Simulation summary

A Cl atom (bonded to Si) of intact adsorbed SiH2Cl2 on bare a-Al2O3 (coverage = 0.90/nm2) was studied in r2SCAN on r2SCAN+rVV10 geometries (remark: one small patch, and a learned potential made the glass; at best metastable, as a reacted form is lower), where its Q_Bader of Cl (ground state) equals -0.74 e, its atoms-in-molecules (AIM) charge on Cl with the core vacancy present and its charge counted equals 0.05 e and its Bader electrons gained by the adsorbate upon core-hole creation (overestimates the charge transfer) equals 0.09. A Cl atom (bonded to Si; Cl-Si 2.04 Å; one of 2 alike) of intact adsorbed Si2Cl6 on bare monoclinic ZrO2(-111) (coverage 0.75 per nm²) was studied in r2SCAN on r2SCAN+rVV10 geometries (remark: at best metastable, as a reacted form is lower), where its Q_Bader of Cl (ground state) equals -0.72 e, its atoms-in-molecules (AIM) charge on Cl with the core vacancy present and its charge counted equals 0.02 e, its Bader electrons gained by the adsorbate upon core-hole creation (overestimates the charge transfer) equals 0.14 and its spread of the Cl 2p3/2 initial-state shifts across like atoms (highest minus lowest) equals 0.06 eV. Within r2SCAN on r2SCAN+rVV10 geometries, a Cl atom (bonded to Hf) of intact adsorbed HfCl4 on bare anatase TiO2(101) (coverage 0.86 per nm²) is found to have a Q_Bader of Cl (ground state) of -0.59 e, an atoms-in-molecules (AIM) charge on Cl with the core vacancy present and its charge counted of 0.11 e and a Bader electrons gained by the adsorbate upon core-hole creation (overestimates the charge transfer) of 0.28.